{"compound": "Ti6Ga2BC", "space_group": "C2/m, No. 12", "method": "r2SCAN+SOC", "calculated VBM–CBM gap [eV]": 0.00}